DFT results

HISS gives Mg$_{5}$S$_{4}$Te (space group I-4m2) a calculated E$_{gap}$ of 2.9 eV.

r2SCAN predicts that CdHgZn$_{2}$TeSe$_{3}$ (space group Cm) has a V/N of 27 Å³ per atom.

OFR2 predicts that La$_{3}$Fe$_{2}$Au$_{2}$ (space group C2/m) (remark: doubtful: it includes the strain energy of another functional's geometry) has an enthalpy of formation of -0.4 eV atom⁻¹.

MS-PBEl predicts that SnTe$_{3}$ (space group P4/mmm) has an enthalpy of formation of -0.1 eV atom⁻¹.

GFN1-xTB (tight binding) gives GaB$_{3}$N$_{2}$P$_{2}$ (space group Imm2) an average electron effective mass of 1.59 mₑ.

PBEsol predicts that SrCa3Sb8 (space group Cm) has a polycrystalline P-wave velocity of 3.353 km s⁻¹, a shear sound speed (polycrystalline) of 1.942 km s⁻¹ and a Debye temperature from elastic constants of 211.2 K.

HSE06 predicts that Sn$_{5}$SiC$_{6}$ (space group Cm) has a calculated E$_{gap}$ of 0.0 eV.

HSE06 predicts that MoNbRuCu (space group P2/m) has a calculated E$_{gap}$ of 0.0 eV.

PBEsol predicts that Al$_{2}$AsSb (space group P3m1) (remark: doubtful: the gap is so narrow that the bands may be inverted) has an average electron effective mass of 0.10 mₑ.

PET-OMat-S (machine-learned potential) gives ε-Ti2N (space group P42/mnm) (-1.5% uniaxial strain along [110]) a softest optical mode frequency at q = 0 (negative if unstable) of -148.8 cm-1.

AM05 gives Mg$_{2}$Co$_{3}$Ga (space group R-3m) (ε$_{biax}$ = +2% in the (0001) plane) an average DOS within approximately ±0.2 eV of the Fermi level of 1.011 states/eV per atom, a spin polarisation of the electronic states near the Fermi level of -58.89 % and a maximum local spin moment of 1.316 Bohr magnetons.

HSE06 gives InGaBP$_{3}$ (space group P3m1) (-1% uniaxial deformation along [0001]) a calculated E$_{gap}$ of 0.9 eV.

optB88-vdW predicts that Nb$_{4}$Rh$_{4}$Sn$_{3}$Sb (space group P-43m) (+1% (111) biaxial strain, out-of-plane dimension fixed) has a calculated E$_{gap}$ of 0.0 eV.

WC gives ScHfNbO$_{6}$ (space group P-31c) a calculated E$_{gap}$ of 3.1 eV.

PBEsol gives HfZn$_{3}$ (space group Pm-3m) an average DOS within approximately ±0.2 eV of the Fermi level of 0.592 states/eV per atom, an average Fermi velocity of 4.950 10⁵ m/s, a Hill shear modulus of 50.29 GPa, a Hill-averaged Young's modulus of 131.9 GPa, a second-order elastic constant C$_{11}$ of 148.4 GPa and a second-order elastic constant C$_{12}$ of 101.2 GPa.

MACE-MPA-0 (machine-learned potential) predicts that Hf$_{2}$NbAl (space group P4/mmm) has a second-order elastic constant C$_{44}$ of 91.15 GPa, a Hill-averaged Poisson ratio of 0.316, a polycrystalline P-wave velocity of 4.519 km s⁻¹, a shear sound speed (polycrystalline) of 2.345 km s⁻¹ and a Debye temperature from elastic constants of 292.0 K.

SCAN+rVV10 predicts that MnPt$_{5}$ (space group Cmmm) (ε$_{biax}$ = +2% in the (010) plane) has an average DOS within approximately ±0.2 eV of the Fermi level of 0.792 states/eV per atom, a spin polarisation of the electronic states near the Fermi level of 20.20 % and a maximum local spin moment of 4.111 Bohr magnetons.

r2SCAN predicts that Re$_{2}$GaC (space group R3m) (remark: doubtful; without LO-TO splitting) has a maximum zone-center phonon frequency (no LO-TO splitting) of 673 cm-1.

vdW-DF2 predicts that RbLiBr$_{2}$ (space group Immm) (remark: doubtful) has a direction-averaged hole mass m$_{h}$ (harmonic mean) of 1.276 mₑ.

PBEsol predicts that RuRh$_{2}$Ag (space group P4/mmm) has a Debye temperature from elastic constants of 428.9 K.

rVV10 gives Ti2HgI3Br (space group Cm) (remark: doubtful: it includes the strain energy of another functional's geometry) a Ti$_{2}$HgBr$_{4}$–Ti$_{2}$HgI$_{4}$ mixing energy (C2/m endmembers as reference) of 4.912 meV/atom.

SevenNet-l3i5 (machine-learned potential) predicts that Sn$_{2}$Cd$_{2}$Se$_{3}$Te (space group Pm) (at the lattice parameters of Zn$_{2}$Cd$_{2}$Se$_{3}$Te) (remark: without LO-TO splitting) has a maximum zone-center phonon frequency (no LO-TO splitting) of 156 cm-1.

rev-vdW-DF2 gives lead dioxide (space group C2/m) (+3% strain along [010], no Poisson relaxation) a calculated E$_{gap}$ of 0.0 eV. In experiments on unstrained PbO2 (β, P42/mnm), the optical gap is 1.7 eV.

HSE06 predicts that CaNi$_{2}$AgZn$_{2}$ (space group P-3m1) has a bulk modulus B$_{0}$ of 68 GPa.